Si substituting for Mo at the (103)[010] symmetric tilt grain boundary in C11b MoSi2, substituting on the most open Mo site, one antisite atom per 0.99 nm²; DFT-r2SCAN (remark: not checked against measurements); E_seg relative to a substitutional site in bulk MoSi2 (negative if bound) -0.86 eV